{"compound": "PbSb2O6-type CaSb2O6", "system": "temperature: 300, mass of: Ca, mass: 137.3", "method": "Boltzmann equation in r2SCAN, with Ca's mass set to 137.3", "share of κ_lat due to interband phonon tunnelling at room temperature (r2SCAN, Boltzmann equation, mass substitution on one element) [%]": 1.91, "Γ_4ph/Γ_total of heat-carrying phonons at room temperature (r2SCAN, BTE, mass of one element changed) [%]": 8.7, "phonon mean free path at 50% cumulative lattice thermal conductivity at room temperature (BTE, r2SCAN, one element's mass changed) [nm]": 37.7, "BTE-calculated LTC along the a axis at room temperature using r2SCAN with one element assigned a different mass [W/mK]": 12.62, "b-direction κph at room temperature from the Peierls–Boltzmann equation at the r²SCAN level, with one element assigned a different atomic mass [W/mK]": 12.62, "phonon thermal conductivity in the c direction at room temperature from the BTE with r2SCAN force constants and one element assigned a different mass [W/mK]": 5.97}
{"compound": "ordered Ga0.5Al0.5Sb", "space_group": "R3m, rhombohedral", "system": "temperature: 300, mass of: Ga, mass: 114.8", "method": "Boltzmann equation in r2SCAN+rVV10, with Ga's mass set to 114.8", "share of κ_lat due to interband phonon tunnelling at room temperature (r2SCAN, Boltzmann equation, mass substitution on one element) [%]": 0.21, "Γ_4ph/Γ_total of heat-carrying phonons at room temperature (r2SCAN, BTE, mass of one element changed) [%]": 13.1, "phonon mean free path at 50% cumulative lattice thermal conductivity at room temperature (BTE, r2SCAN, one element's mass changed) [nm]": 193.3, "BTE-calculated LTC along the a axis at room temperature using r2SCAN with one element assigned a different mass [W/mK]": 26.31, "b-direction κph at room temperature from the Peierls–Boltzmann equation at the r²SCAN level, with one element assigned a different atomic mass [W/mK]": 26.31, "phonon thermal conductivity in the c direction at room temperature from the BTE with r2SCAN force constants and one element assigned a different mass [W/mK]": 20.76}